stannite Cu2ZnSiTe4 [I-42m] was studied in r2SCAN meta-GGA, where its lattice contribution to the thermal conductivity along a at 300 K (Boltzmann transport, r2SCAN functional) equals 9.25 W/(m K), its lattice thermal cond. κ_latt ∥ b (T = 300 K, r2SCAN, Boltzmann eq.) equals 9.25 W/(m K), its lattice thermal conductivity along [001] at 300 K obtained by solving the BTE with r2SCAN force constants equals 7.32 W/(m K), its phonon MFP at 50% of cumulative κ_L at 300 K from the Boltzmann transport equation with r2SCAN equals 143.9 nm, its mean κ_lat at 300 K with no phonon–isotope scattering (r2SCAN phonon BTE) equals 8.83 W/(m K) and its four-phonon scattering fraction for heat-carrying modes at 300 K from the Boltzmann transport equation with r2SCAN equals 15.0 %.

Mg2GaSbO6 [R3] was studied in Boltzmann equation in r2SCAN, where its off-diagonal fraction κ_OD/κ_L at 300 K (BTE, r2SCAN) equals 2.27 %, its r2SCAN Boltzmann-transport lattice thermal conductivity anisotropy (highest/lowest direction) at 300 K equals 1.15, its κ_lat along the lowest-conductivity axis (T = 300 K, r²SCAN) equals 11.9 W/(m K), its mean phonon Γ/ω at 300 K (r2SCAN BTE) equals 1.22 % and its mean κ_lat at T = 300 K obtained by solving the phonon Boltzmann equation with r2SCAN force constants equals 12.48 W/(m K).